Within HSE12s, the (100) surface plane of Ba-Ca-Mg compound Ba6CaMg (space group I4/mmm, no. 139) (15.9 Å thick layer) is found to have a DOS near E_F (about ±0.2 eV) of 1.374 states/eV per atom.